Task: estimate the r²SCAN ΔSCF on r²SCAN+rVV10 geometries result for a C atom (in C5H15N2Si; bonded to 3 H and Si) of the adsorbed product of the step O-H* + SiMe2(NMe2)2 → O-SiMe(NMe2)2* + CH4 on amorphous SiO2 with 4.1 OH per nm² (coverage 0.69 per nm²) (remark: not checked against measurements; one small patch, and a learned potential made the glass; the surface is metastable, as it has a lower form; the product may have lower forms).
Answer: C 1s photoemission peak shift on the binding-energy scale, taking C coordinated to 3 H and one Si in vapor-phase SiMe2(NMe2)2 as zero 0.45 eV, initial-state C 1s binding-energy shift vs. C bound to 3 H and Si in gas-phase bis(dimethylamino)dimethylsilane 0.90 eV and C 1s final-state shift referenced to C bonded to 3 H and Si in the free Me2Si(NMe2)2 molecule -0.45 eV